anisotropic Eliashberg theory in r2SCAN predicts that rock-salt ScSe (Fm-3m) has an anisotropic Eliashberg Tc (r2SCAN, with any spin-orbit correction) of 10.8 K. r2SCAN predicts that the (110) surface of antifluorite K2O (Fm-3m) has a γ_surf of 0.3 J/m^2. r2SCAN predicts that RuBe4Si (F-43m) has a ΔHf of -0.4 eV per atom. r2SCAN gives NaAs (P4/mmm) a polarization contrast in reflectance at 555 nm of 83 points. r2SCANh predicts that Cu2AuTaTe4 (P-42m) has a calculated smallest direct band-gap energy Eg,dir of 2.16 eV, a density of 7.54 g cm⁻³ and an energy above the convex hull of competing phases of -6 meV atom⁻¹. r2SCAN predicts that Co3P (P4/nmm) has a ΔHf of -0.3 eV per atom. r2SCAN gives Ag6SF2 (P-31m) a density of 8.22 g cm⁻³, an energy above the convex hull of competing phases of 52 meV atom⁻¹ and a density of states at the Fermi level of 0.13 per eV per atom. r2SCAN gives WGaSi (P4/nmm) a density of 10.86 g cm⁻³, an energy above the convex hull of competing phases of 132 meV atom⁻¹, a cohesive energy of the solid of 5.22 eV per atom and a density of states at the Fermi level of 0.58 per eV per atom. r2SCAN+rVV10 gives Os3Te2Se4 (Pbca) a volume per atom of 19 Å3/atom. vdW-DF3-opt2 gives Cs4ICl (R-3m) a magnetic moment of 0.0 μB per atom. r2SCAN gives CdZnSi2AsP3 (P1) a magnetic moment of 0.0 μB per atom. r2SCAN gives Sc2SiBSe (P-6m2) a K0 of 122 GPa. r2SCAN predicts that Ti2NbSi (Cmcm) has a magnetic moment of 0.0 μB per atom. r2SCAN gives MgNi(111) surface (Pm-3m) a work function of 4.0 eV. PBEsol, with independent particles predicts that TaWB (Ima2) (gap: HSE06, wavelength: 365, period: 100, width: 30, height: 150) has a n (film, λ = 365 nm) of 3.36 and a film extinction coefficient at 365 nm of 2.90. DD-r2SCANH with spin-orbit coupling predicts that 3R-CuInO2 has a bandgap difference (lowest direct − fundamental, DD-r2SCANH) of 0.93 eV.